O-substituted InAs (F-43m, 3.12% O occupancy on the As site, 5.6×10²⁰ cm⁻³), charge-neutral periodic doping, cell fixed to the undoped r2SCAN+rVV10 lattice, dopant site symmetry -43m by r2SCAN meta-GGA (remark: not checked against measurements) -> interatomic distance from O averaged over its first nearest neighbors (1NN) 2.317 Å, O offset from the regular lattice position 0.00 Å, average bond length of the replaced host atom before doping 2.634 Å